{"compound": "pristine TiO2-terminated (001) facet of SrTiO3 in its tetragonal phase", "system": "etch step CH2F2(g) → CH2F (on 1 O and 1 Ti) + F (on 1 Ti) (CH2F2 breaking its C-F bond), periodic surface cell, 1.21 nm² in area", "method": "r²SCAN+rVV10", "remark": "not checked against measurements", "energy barrier from the adsorbed state [eV]": 1.32, "transition-state energy relative to the separated reactants [eV]": 0.63, "activation energy of the reverse reaction [eV]": 2.92, "E_a,overall (largest rise from any state to a later one) [eV]": 1.32}
{"compound": "luzonite Ga3AlAs4", "space_group": "P-43m", "system": "Pb on Ga's site, an ordered alloy", "method": "DFT (r2SCAN)", "unpaired-spin count for q = +1": 0.0, "unpaired-spin count for q = 0": 1, "unpaired-spin count for q = -1": 0.0, "m_loc(Pb), q = 0, PAW-sphere projection [μB]": 0.09}
{"compound": "Langmuir–Hinshelwood step CoCl2* + Si* → CoCl* + SiCl* on Si-precovered (16.1 Si per nm²), Si-terminated CoSi2(111)", "system": "slab area 1.12 × 10⁻¹⁴ cm² per cell", "method": "optB88-vdW//rev-vdW-DF2", "remark": "this method puts whole depositions too far uphill; it may split as it lands", "ΔE_rxn (species adsorbed separately) [eV]": -0.05}
{"compound": "clean Mo(110)", "system": "ordered monolayer of the carboxylic acid C12H25NO2 (R-COOH → RCOO* + ½ H2, R = 11-aminoundecyl)", "method": "rev-vdW-DF2", "remark": "not checked against measurements; a small difference, which magnifies errors; at one density or more, a carboxylate has bent over, and binds through its carbon too", "ΔE per added molecule (3.58 → 4.09 molecules/nm², ΔE < 0 favorable) [eV]": -2.6, "ΔE per added molecule (4.09 → 4.77 molecules/nm², ΔE < 0 favorable) [eV]": -3.4}
{"compound": "non-polar orthorhombic (Pbcn) HfO2 with La on 12.5% of the cation sites and compensating vacancies on 3.12% of the O sites, with the dopants filling adjacent cation planes in turn, normal to the polar phase's c axis", "system": "relaxed lattice, Hf28La4O62 simulation cell", "method": "HSE06 on r²SCAN+rVV10 geometries", "remark": "not checked against measurements; the polar phase is strongly distorted", "HOMO offset relative to the polar orthorhombic Pca2_1 phase, with levels aligned at the anions [eV]": -0.26, "anion-aligned conduction band edge, with the polar Pca21 phase's conduction band edge as zero [eV]": -0.56}
{"compound": "amorphous In-Ga-Zn oxide (In:Ga:Zn = 4:1:1)", "system": "In atom (neighbours O at 2.17, 2.21, 2.24, 2.25 and 2.26 Å; H at 1.85 Å; nearest metal Ga at 3.20 Å; 1.85 Å from the defect) at an O vacancy with one H 3.7 Å away (charge -1; as H on metal; the missing O was bonded to 4 In; the metals nearest to the vacant site are Ga at 1.7 Å, In at 1.7 Å, In at 1.8 Å, In at 3.2 Å and Zn at 3.6 Å)", "method": "HSE06 ΔSCF on r²SCAN geometries", "remark": "not checked against measurements; a learned potential made the glass; it may ionize in a larger cell; metals trap two of the electrons, and in HSE06 such forms are almost never as stable as charge +1; without the cell's charged background, about 0.2 eV higher per unit of positive charge", "In 3d XPS binding energy shift vs. the mean over In atoms in the defect-free film [eV]": -0.09}
{"compound": "h-BN", "space_group": "P63/mmc", "system": "C on B's site next to C on N's site, at the measured lattice, charge -1, spin 1/2, about C2v symmetry, nucleus: N with 1 C at 1.42 Å and 2 B at 1.44 to 1.46 Å, 1.42 Å from the atom with the most spin, mean of 2 alike", "method": "PBEsol on HSE06 geometries", "isotropic part of the nitrogen-14 hyperfine tensor [MHz]": -4.57, "¹⁴N dipolar HFCC A_dip (A∥ = A_iso + 2A_dip) [MHz]": 0.14, "¹⁴N NQCC [MHz]": 1.71, "spin density integrated over the atom's Voronoi cell [electrons]": 0.012}
{"compound": "reconstructed C54 TiSi2(001) slab with 11.5 N per nm² adsorbed", "system": "periodic surface cell, 1.57 nm² in area", "method": "r²SCAN+rVV10", "remark": "a rebuilt layer, which a real surface needn't reach; from a provisional projection", "mean pre-modification ICOHP of the unbroken back bonds to Si for a lifted surface Ti atom that binds 4 added N [eV]": -2.68, "⟨ICOHP⟩ of intact Ti–Si back bonds after modification (lifted surface Ti carrying 4 added N) [eV]": -0.35}
{"compound": "cation-anion co-doped bulk Al0.67Sc0.33N in the graphite-like hexagonal phase (sheets held planar, Zn replacing 2.08% of cations and O replacing 2.08% of anions)", "system": "0 GPa, Al31Sc16ZnN47O quasirandom supercell, single configuration", "method": "r²SCAN+rVV10", "remark": "the same calculation in HSE06 missed its lab check", "calculated bandgap (counting any defect levels) [eV]": 1.95}
{"compound": "Al_Si at the coincidence interface of Pnma NiSi(010) with a graphene bilayer", "system": "substituting for Si 1.4 Å from the interface plane, one solute atom per 1.13 nm², matched at 4:21 surface cells, rotated by 12.6°, graphene strained by 2.4% and 1%", "method": "r²SCAN+rVV10", "remark": "not checked against measurements; an idealized interface, with no sites tried inside the graphene", "segregation energy relative to a substitutional site in bulk NiSi (negative = favorable segregation) [eV]": -0.13}
{"compound": "decomposition of SiH3N(CH3)2* to N(CH3)2* + SiH3* on t-MoSi2(112) with Si termination and a precoverage of 8.1 CO/nm²", "system": "slab area 1.24 × 10⁻¹⁴ cm² per cell", "method": "harmonic transition-state theory on r²SCAN+rVV10//rev-vdW-DF2", "remark": "the same calculation in rev-vdW-DF2 missed its lab check on clean surfaces' barriers; the surface itself rearranges; the layer rearranges into a lower form than its reference; the layer has a lower arrangement that the search missed; counts from the reactant's rearranged layer; the top may be too high, as its layer is in a higher form than the reactant's; may include a further rebuilding of the surface; may be too fast, as any rise to the separated fragments isn't counted", "decadic logarithm of the forward rate coefficient in s⁻¹ at 200 °C": -14.3, "decadic logarithm of the forward rate coefficient in s⁻¹ at 300 °C": -10.0, "decadic logarithm of the forward rate coefficient in s⁻¹ at 400 °C": -7.0}
{"compound": "amorphous SiO2 (4.1 OH/nm²)", "system": "etch step (*O)2Si(OH)2 + HF(g) + HF(g) → (*O)SiF(OH)2 + *OH + HF(g) (HF breaking the Si-O back bond, with a second HF as the proton's relay), site with one Si atom initially bonded to four O atoms (1.60, 1.63, 1.64, 1.64 Å), 1.45 nm² surface cell", "method": "transition-state theory on ωB97M-V//r²SCAN+rVV10", "remark": "r2SCAN+rVV10 missed its lab check on barriers; a higher saddle may lie on the way; one patch of a glass that a learned potential made; one site of one small amorphous model; the surface is metastable, as it has a lower form", "log10 of the rate constant (s⁻¹) from the adsorbed state at 25 °C": -12.6, "log10 of the rate constant (s⁻¹) from the adsorbed state at 250 °C": -2.3, "log10 of the rate constant (s⁻¹) from the adsorbed state at 600 °C": 3.1}